Formula  Space group  System  Method  Remark  Result
α-quartz SiO2(0001) with 9.7 F per nm², after adsorption of 1.4 HF per nm²  -  reaction HF(g) → HF(surface, split or whole), 1.44 nm^2 surface supercell  HSE06//r2SCAN+rVV10  not checked against measurements; a rebuilt layer, which a real surface needn't reach  ΔE_r averaged over coverage from 0 to this value -0.39 eV; incremental reaction energy, averaged from 0.7 per nm² up to this coverage -0.42 eV
SiH2I adsorbate on Si-terminated TaSi2(10-12) bearing 9.2 Cl atoms nm⁻²  -  cell cross-section 1.53 nm^2  rev-vdW-DF2  the surface itself rearranges; the layer rearranges into a higher form than its reference, and a lower one may exist; the layer has a lower arrangement that the search missed; may include a further rebuilding of the surface; the layer is metastable  shortest silicon-silicon bond from adsorbate to surface 2.39 Å; d_Si–H of the adsorbed species 1.49 Å; d_Si–I of the adsorbed species 2.46 Å
N diffusion along the Cu(111)/Ti-terminated TiN(111) coincidence interface  -  lattices matched 4:3 by surface cells, in-plane rotation 30°, TiN lattice strained to fit by -2.4% and -2.4%  PBEsol  the same calculation in r2SCAN missed its lab check; an idealized interface  interstitial N migration energy along [-101] 0.80 eV; interstitial N migration energy along [1-21] 0.80 eV
RhAl  Pm-3m  randomly placed W atoms on Rh sites, 11.8 per 100 lattice sites, or 24% of the Rh sites  PBEsol  -  typical nearest-neighbor distance d(W–W) 2.56 Å; typical nearest-neighbor distance from W to Rh 3.00 Å; typical nearest-neighbor distance from W to Al 2.60 Å; typical nearest-neighbor distance d(Rh–Rh) 2.96 Å; typical nearest-neighbor distance from Rh to Al 2.53 Å; typical nearest-neighbor distance d(Al–Al) 2.90 Å
MFM capacitor at V = 0 (film: Pca21 Hf0.5Zr0.5O2 (001), both electrodes: IrO2 (100) with O termination)  -  8 cation planes thick, ordered alloy, rutile IrO2 strained to fit the film, abrupt single-domain model, polarization counted from cubic fluorite, with 1/2 O removed and 1/2 F added for each outermost cation at its top interface, polarized away from the top interface, at the interface that the polarization points away from  r2SCAN+rVV10  not checked against measurements; the film reconstructed here  out-of-plane separation Δz between the film's outermost cations and the electrode's terminating plane 1.65 Å; interface-plane rumpling on the electrode side 0.41 Å; QTAIM charge per unit area on the closer half of the electrode -1.75 e/nm²; mean F Bader charge (outermost F sites of the film) -0.71 e; mean O Bader charge (outermost O sites of the film) -1.14 e; maximum protrusion of film fluorine beyond the film's outermost cations 1.53 Å
gaseous AlMe2(dmae)  -  name: (2-dimethylaminoethoxo)dimethylaluminium  binary-encounter-Bethe (BEB) theory on G0W0 levels//ωB97X-D3(BJ)  not checked against measurements  total electron ionization cross section at 70 eV 24.9 Å²; total electron ionization cross section at 100 eV 24.2 Å²; total electron ionization cross section at 200 eV 19.2 Å²; total electron ionization cross section at 500 eV 11.2 Å²; total electron ionization cross section at 1000 eV 6.79 Å²
SiHCl2 adsorbate on the Si termination of Mo3Si(110) with an existing N(CH3)2 adlayer (3.7 N(CH3)2 nm⁻²)  -  cell cross-section 1.35 nm^2  rev-vdW-DF2  the search may have missed a lower arrangement of the layer  q_ads (Bader) -0.59 e; ΔΦ_ads 0.69 eV; ω_max of the adsorbate (harmonic) 1481 cm-1
amorphous Al2O3 on amorphous InGa3Zn2O8  -  interstitial O (charge -2; 6.5 Å into the amorphous InGa3Zn2O8 from the interface; nearest its centre are O at 0.0 Å, Ga at 1.9 Å and Zn at 2.0 Å) in a stack  PBEsol on HSE06 geometries  atoms' shifts narrowly missed their lab check; one small model of the interface; includes a wider rearrangement of the stack; atoms move off their sites  Ga 2p ΔBE due to the defect (initial state, single atom, r = 1.9 Å from the defect centre) -0.35 eV; Zn 2p ΔBE due to the defect (initial state, single atom, r = 2.0 Å from the defect centre) -0.36 eV; In 3d ΔBE due to the defect (initial state, single atom, r = 2.2 Å from the defect centre) -0.41 eV; In 3d ΔBE due to the defect (initial state, single atom, r = 2.3 Å from the defect centre) -0.30 eV; O 1s ΔBE due to the defect (initial state, single atom, r = 2.7 Å from the defect centre) -0.37 eV; O 1s ΔBE due to the defect (initial state, single atom, r = 2.9 Å from the defect centre) -0.43 eV
h-boron nitride  P63/mmc  boron-nitrogen pair (B_N–N_B), at the measured lattice, charge -1, spin 1/2, about C1 symmetry, nucleus: B with 3 N at 1.44 to 1.48 Å, 4.03 Å from the atom with the most spin  HSE06  this charge is never the stable one  nuclear quadrupole coupling constant of ¹¹B 3.27 MHz; η_Q 0.19; integrated spin magnetization in the atom's Voronoi volume 0.049 electrons; atomic s spin population ρ_s (PAW sphere) 0.002 electrons; atomic p spin population ρ_p (PAW sphere) 0.029 electrons
gas-phase abstraction Ru(C2H5)Cp(CO)2 + O → Ru(CH3CH)Cp(CO)2 + OH  -  -  PW6B95-D3(BJ)//ωB97X-D3(BJ)  the same calculation in ωB97M-V missed its lab check on transition metals' reaction enthalpies  Δ_rH(298 K) -26.7 kJ/mol
C-type scandium oxide  -  substitutional bromine impurity at the oxygen site (Br_O)  r2SCAN with HSE06 band edges  an unsure finite-size correction; the carriers may be the host's own; a charge may not be stable; the host's gap may be too narrow; this method missed its lab check  ε(2+/5+) − E_v 0.36 eV; E_c − ε(2+/5+) 5.33 eV
clean Ge(100)-p(2×2) buckled-dimer surface after addition of 9.4 F atoms per nm²  -  recoil ejection of GeF from the surface, single trajectory, E_recoil = 5.927 eV, GeF kicked collectively along the outward normal, 2 Ge–Ge + 2 Ge–F bonds to the surface, Ge depth 1.73 Å below the top atom, cell area 1.28 nm², 0 K  r2SCAN molecular dynamics  -  outward z-displacement of GeF at time 15.57 fs 0.53 Å; outward z-displacement of GeF at time 32.73 fs 1.04 Å; outward z-displacement of GeF at time 52.3 fs 1.53 Å; outward z-displacement of GeF at time 75.19 fs 2.06 Å; outward z-displacement of GeF at time 98.07 fs 2.56 Å; outward z-displacement of GeF at time 120.95 fs 3.01 Å
gas-phase ion-pair formation e⁻ + Mn(allyl)2 → Mn(allyl)⁺ + allyl⁻ + e⁻  -  -  CCSD(T)//ωB97X-D3(BJ)  not checked against measurements; some of this molecule's thresholds have a large triples correction; a ground state's spin is unsure  thermochemical threshold E_th(0 K) 8.51 eV
amorphous In-Ga-Zn oxide (In:Ga:Zn = 1:1:4)  -  Zn atom (neighbours O at 1.95, 2.00, 2.00 and 2.13 Å; H at 1.86 Å; nearest metal Zn at 2.95 Å; 1.86 Å from the defect) at interstitial H (charge -1; as H on metal; nearest metals Zn at 1.9 Å, In at 1.9 Å, Zn at 2.2 Å, Zn at 2.5 Å and Zn at 3.2 Å)  LAK ΔSCF on r2SCAN geometries  not checked against measurements; a learned potential made the glass; usually not the lowest form at this charge; includes a lasting rearrangement of the glass; without the cell's charged background, about 0.2 eV higher per unit of positive charge  zinc 2p core-level binding energy minus its mean value in the film without defects -0.25 eV
HfAl2O5 with an amorphous structure  -  reaction Al-O + HCl → Al-Cl + H-O of one molecule with one Al-O bond, attack on Al bonded to 4 O, cleaving one typical 1.68 Å bond to O that bridges 2 Al at 139°  r2SCAN+rVV10  this method missed its lab check on reaction energies; a learned potential made the glass; other bonds change too; the search is unsure in glasses with a metal; the molecule falls apart with no barrier; the attacked bond doesn't fully break  reaction energy relative to the gas-phase molecule and the pristine glass (negative = exothermic) 1.48 eV
baddeleyite (zirconia)  -  magnesium-tantalum pair (Mg_Zr–Ta_Zr), charge -2, spin 1/2, about C1 symmetry, nucleus: Ta with 7 O at 2.00 to 2.25 Å, part of the defect and with the most spin  HSE06  transition-metal guests' couplings missed their lab check; much of the isotropic part may be the PAW potential's error; the PAW potential made test molecules' isotropic parts too large; the orbital term is left out, and may be large; the isotropic part lacks core polarization; in a test radical the isotropic part was over 25% off the all-electron value  isotropic hyperfine coupling constant of ¹⁸¹Ta -423 MHz
bare (010) face of beta-Ga2O3  -  N atom (bonded to O of the surface) of reacted NF3 (split into NO (with O from the slab, with no bond to the surface) and 3 × F (on Ga)), adsorption density 0.73 nm⁻²  PBEsol ΔSCF on r2SCAN+rVV10 geometries  not checked against measurements; the surface is metastable, as it has a lower form; other products may be lower; less sure, as electrons probably drifted into a level that the hole pulls down; functionals disagree widely  N 1s core-level shift with respect to N bound to 3 F atoms in gaseous NF3 -5.01 eV
Ti5Si3  P63/mcm  Cl migration by the interstitial mechanism, at the highest saddle for diffusion in three dimensions, Cl next to 6 Ti and 2 Si, host Si displaced off the lattice sites  r²SCAN  rough, from a coarse k-mesh  relaxation volume ΔV_rel 20.4 Å³
amorphous SiO_x (x = 1.75) in a supercell of composition Si40O70  -  one He atom, at one cell's bottleneck, in a ring of 8 Si and 8 O atoms, centred 2.39 Å from the nearest atom of the undisturbed glass, closest contact He to O 2.48 Å  rev-vdW-DF2 on r2SCAN+rVV10 geometries  not checked against measurements; the glass is a bond-switching model  energy barrier for permeation from the gas phase to the highest saddle point on the most favourable path through the glass 0.09 eV; migration barrier from the lowest-energy site to the highest saddle point on the most favorable path through the glass 0.15 eV
hydrogenated a-SiC containing 42 atom % H (Si40C44H60 supercell)  -  reaction Si-CH3 + HBr → Si-Br + CH4 of one molecule with one Si-CH3 bond, bond length 1.87 Å, one bond selected for a low transition-state energy, attacked Si (CN: 1 H, 3 C), leaving C (CN: 3 H, 1 Si) at 107°, 112° and 114° to the Si–C bond  r2SCAN on r2SCAN+rVV10 geometries  the same calculation in r2SCAN+rVV10 missed its lab check on reaction energies; the glass is a bond-switching model  ΔE_rxn (vs. free molecule + empty glass, by-product removed to the gas phase, negative = favourable) -1.20 eV
amorphous In-Zn oxide (In:Zn = 1:5)  -  O atom (neighbours Zn at 1.95 Å (which has 4 O), Zn at 1.98 Å (4 O), In at 2.13 Å (5 O), In at 2.28 Å (5 O); 2.48 Å from the defect) at an O vacancy (charge 0; the missing O was bonded to 2 In and 2 Zn; nearest metals Zn at 1.7 Å, In at 1.9 Å, In at 2.3 Å, Zn at 2.3 Å and Zn at 2.9 Å)  r2SCAN with half a core hole  such values missed their lab check; a learned potential made the glass; it may ionize in a larger cell  O K-edge XANES onset shift (same atom, with defect minus without) -0.33 eV; E_centroid(with defect) − E_centroid(without defect) for the same atom's O K-edge absorption -0.30 eV
Si(100)-(2×1), with one H on each dimer atom, then modified (H replaced by Cl: 1.7 per nm²)  -  recoil ejection of SiCl from the surface, kick along the outward normal to the group SiCl as a whole, which has 3 Si-Si bonds to the surface and whose Si lies 1.95 Å below the highest atom, 1.18 nm² cell at 0 K  PBEsol on r2SCAN geometries  the same calculation in r2SCAN missed its lab check on differences between elements' cohesive energies  neutral SiCl removal energy at frozen geometry 6.27 eV
clean Cu(111)  -  surface Cu atom (bonded to 9 Cu, and to C of the adsorbate; 0.1 Å above the adsorbate-free surface's top heavy atom; one of 3 alike) beside the adsorbed product of the step CoCp(CO)2 → Co(C5H5)(CO)* + CO*, adsorption density 1.14 nm⁻²  r2SCAN+rVV10  not fully relaxed in its magnetic state; the product may have lower forms  shortest Cu–Cu bond 2.50 Å; largest bonded Cu–Cu distance 2.59 Å; Cu–C(ads) bond length 2.01 Å
Ta2AlC  P63/mmc  N_i migration  r²SCAN  not checked against measurements  classical (001) in-plane migration barrier (no ZPE) 2.78 eV; ZPE-corrected diffusion barrier in the (001) plane 2.75 eV